{"compound": "amorphous Si3N4 (4.3 NH2 and 4.3 NH per nm²) with MoO2Br2 chemisorbed at a surface N-H site as N-MoO2Br* after loss of HBr", "system": "H2 adsorbed, 1.16 nm² supercell", "method": "transition-state theory on rev-vdW-DF2//r2SCAN+rVV10", "remark": "not checked against measurements; one patch of a glass that a learned potential made; the precursor's own reaction is doubtful; the slab has a lower form", "kB T² d ln k_des/dT for molecular desorption at 250 °C [eV]": 0.02, "150 °C rate constant for desorption as the intact molecule, as log10(k/s⁻¹)": 12.6, "250 °C rate constant for desorption as the intact molecule, as log10(k/s⁻¹)": 12.7, "350 °C rate constant for desorption as the intact molecule, as log10(k/s⁻¹)": 12.7, "450 °C rate constant for desorption as the intact molecule, as log10(k/s⁻¹)": 12.7}
{"compound": "bare ruthenium(0001)", "system": "bis(cyclopentadienyl)dihydridomolybdenum adsorbed, 1.01 nm² supercell", "method": "transition-state theory on r2SCAN+rVV10", "remark": "crowded by its periodic images; the adsorbed molecule has a nearly broken bond", "kB T² d ln k_des/dT for molecular desorption at 250 °C [eV]": 4.38, "log10 of the desorption prefactor of the molecularly adsorbed species in s⁻¹ at 250 °C": 18.1, "150 °C rate constant for desorption as the intact molecule, as log10(k/s⁻¹)": -34.1, "250 °C rate constant for desorption as the intact molecule, as log10(k/s⁻¹)": -24.1, "350 °C rate constant for desorption as the intact molecule, as log10(k/s⁻¹)": -17.4, "450 °C rate constant for desorption as the intact molecule, as log10(k/s⁻¹)": -12.5}
{"compound": "bare copper(111)", "system": "RuO4 adsorbed on a full inhibitor layer of 1,3-dimethylimidazol-2-ylidene (bound by IMe → C5H7N2* + ½ H2; 3.4 per nm²), less one molecule per cell,, 1.48 nm² supercell", "method": "transition-state theory on optB88-vdW//r2SCAN+rVV10", "remark": "not checked against measurements; the inhibitors move aside, over an unknown barrier; with estimated vibrations", "kB T² d ln k_des/dT for molecular desorption at 250 °C [eV]": 3.13, "150 °C rate constant for desorption as the intact molecule, as log10(k/s⁻¹)": -20.3, "250 °C rate constant for desorption as the intact molecule, as log10(k/s⁻¹)": -13.1, "350 °C rate constant for desorption as the intact molecule, as log10(k/s⁻¹)": -8.3}
{"compound": "dried amorphous SiO2, with strained, exposed Si and 1.4 free OH per nm²", "system": "aniline adsorbed, 1.45 nm² cell", "method": "transition-state theory on optB88-vdW//r2SCAN+rVV10", "remark": "not checked against measurements; one patch of a glass that a learned potential made; the slab has a lower form", "kB T² d ln k_des/dT for molecular desorption at 250 °C [eV]": 1.72, "150 °C rate constant for desorption as the intact molecule, as log10(k/s⁻¹)": -2.1, "250 °C rate constant for desorption as the intact molecule, as log10(k/s⁻¹)": 1.9, "350 °C rate constant for desorption as the intact molecule, as log10(k/s⁻¹)": 4.5, "450 °C rate constant for desorption as the intact molecule, as log10(k/s⁻¹)": 6.4}
{"compound": "bare W(110)", "system": "Mo(CO)6 adsorbed on a full inhibitor layer of butyltrihydroxysilane (bound by Si(nBu)(OH)3 → SiC4H11O3* + ½ H2; 5.4 per nm²), less one molecule per cell,, 1.48 nm² cell", "method": "transition-state theory on rev-vdW-DF2//r2SCAN+rVV10", "remark": "not checked against measurements; the reference layer relaxed to a lower form; with estimated vibrations", "kB T² d ln k_des/dT for molecular desorption at 250 °C [eV]": 0.36, "150 °C rate constant for desorption as the intact molecule, as log10(k/s⁻¹)": 12.1, "250 °C rate constant for desorption as the intact molecule, as log10(k/s⁻¹)": 12.9}
{"compound": "bare molybdenum(110)", "system": "MoO2Cl2 adsorbed on a full inhibitor layer of trimethylamine (bound by NMe3 → C3H8N* + ½ H2; 3.3 per nm²), less one molecule per cell,, 1.54 nm² supercell", "method": "transition-state theory on r2SCAN+rVV10", "remark": "not checked against measurements; a better pose may have been missed; its electronic state is in doubt; with estimated vibrations", "kB T² d ln k_des/dT for molecular desorption at 400 °C [eV]": 4.45, "log10 of the desorption prefactor of the molecularly adsorbed species in s⁻¹ at 400 °C": 18.2, "250 °C rate constant for desorption as the intact molecule, as log10(k/s⁻¹)": -24.7, "400 °C rate constant for desorption as the intact molecule, as log10(k/s⁻¹)": -15.1, "550 °C rate constant for desorption as the intact molecule, as log10(k/s⁻¹)": -9.1}
{"compound": "a-Al2O3 slab with 7.2 surface OH per nm²", "system": "Mo(CO)6 adsorbed on a full inhibitor layer of butyltrihydroxysilane (bound by Si(nBu)(OH)3 + OH* → SiC4H11O3* + H2O; 3.6 per nm²), less one molecule per cell,, 1.11 nm² supercell", "method": "transition-state theory on r2SCAN+rVV10", "remark": "not checked against measurements; one patch of a glass that a learned potential made; the reference layer relaxed to a lower form; the slab has a lower form; with estimated vibrations", "kB T² d ln k_des/dT for molecular desorption at 250 °C [eV]": 0.61, "log10 of the desorption prefactor of the molecularly adsorbed species in s⁻¹ at 250 °C": 16.4, "150 °C rate constant for desorption as the intact molecule, as log10(k/s⁻¹)": 9.2, "250 °C rate constant for desorption as the intact molecule, as log10(k/s⁻¹)": 10.6, "350 °C rate constant for desorption as the intact molecule, as log10(k/s⁻¹)": 11.5}
{"compound": "clean C54-TiSi2(001) surface", "system": "MoO2Br2 adsorbed, 1.57 nm² supercell", "method": "transition-state theory on r2SCAN+rVV10", "remark": "not checked against measurements; includes a rearrangement of the surface; the slab has a lower form", "kB T² d ln k_des/dT for molecular desorption at 250 °C [eV]": 5.71, "log10 of the desorption prefactor of the molecularly adsorbed species in s⁻¹ at 250 °C": 19.3, "150 °C rate constant for desorption as the intact molecule, as log10(k/s⁻¹)": -48.7, "250 °C rate constant for desorption as the intact molecule, as log10(k/s⁻¹)": -35.7, "350 °C rate constant for desorption as the intact molecule, as log10(k/s⁻¹)": -26.9, "450 °C rate constant for desorption as the intact molecule, as log10(k/s⁻¹)": -20.5}
{"compound": "pristine (100) surface of TiN", "system": "MoCl5 adsorbed on a full inhibitor layer of butyltrihydroxysilane (bound by Si(nBu)(OH)3 → SiC4H11O3* + ½ H2; 5.6 per nm²), 1.78 nm² supercell", "method": "transition-state theory on optB88-vdW//r2SCAN+rVV10", "remark": "not checked against measurements; its electronic state is in doubt; the adsorbed precursor is ionized, so this holds only at about one per cell; with estimated vibrations", "kB T² d ln k_des/dT for molecular desorption at 400 °C [eV]": 0.80, "250 °C rate constant for desorption as the intact molecule, as log10(k/s⁻¹)": 9.1, "400 °C rate constant for desorption as the intact molecule, as log10(k/s⁻¹)": 10.9, "550 °C rate constant for desorption as the intact molecule, as log10(k/s⁻¹)": 11.9}
{"compound": "a-HfO2 slab with 6.7 surface OH per nm²", "system": "HfI4 adsorbed, 1.19 nm² supercell", "method": "transition-state theory on HSE06-D3(BJ)//r2SCAN+rVV10", "remark": "not checked against measurements; one patch of a glass that a learned potential made", "kB T² d ln k_des/dT for molecular desorption at 250 °C [eV]": 3.32, "150 °C rate constant for desorption as the intact molecule, as log10(k/s⁻¹)": -21.3, "250 °C rate constant for desorption as the intact molecule, as log10(k/s⁻¹)": -13.7, "350 °C rate constant for desorption as the intact molecule, as log10(k/s⁻¹)": -8.6, "450 °C rate constant for desorption as the intact molecule, as log10(k/s⁻¹)": -5.0}